DFT results

| formula | space group | case | theory | remark | result |
|---|---|---|---|---|---|
| anti-K2NiF4-type Ba4As2O | - | electrons as charge carriers | HSE06 + spin-orbit coupling | - | highest power factor over relaxation time (300 K) 2.5 ×10¹⁰ W/(m K² s); highest power factor over relaxation time (600 K) 6.6 ×10¹⁰ W/(m K² s); highest power factor over relaxation time (900 K) 11 ×10¹⁰ W/(m K² s) |
| Bi2Ba2S5 | C2/m | electrons as charge carriers | HSE06 + spin-orbit coupling | - | highest power factor over relaxation time (with a coefficient of at least 100 microvolt per K, 300 K) 6.8 ×10¹⁰ W/(m K² s) |
| Bi2Pt3Se2 | I213 | electrons as charge carriers | r²SCAN + spin-orbit coupling | The undoped crystal's own electrons and holes change the coefficient by 10 μV/K or more up to 10²¹ per cm³ at 300 K, up to 10²¹ at 600 K and up to 10²¹ at 900 K, and the second set's often at heavier doping and lower temperature too. Those values hang on the overlap, and on giving electrons and holes the same relaxation time. r2SCAN can close a real gap. HSE06 gives these bands no gap | highest power factor over relaxation time (300 K) 0.68 ×10¹⁰ W/(m K² s); highest power factor over relaxation time (600 K) 1.7 ×10¹⁰ W/(m K² s); highest power factor over relaxation time (900 K) 2.3 ×10¹⁰ W/(m K² s) |
| AlNaSe2 | I4/mcm | electrons as charge carriers | r²SCAN + spin-orbit coupling | - | highest power factor over relaxation time (with a coefficient of at least 100 microvolt per K, 600 K) 5.2 ×10¹⁰ W/(m K² s); highest power factor over relaxation time (with a coefficient of at least 100 microvolt per K, 900 K) 12 ×10¹⁰ W/(m K² s) |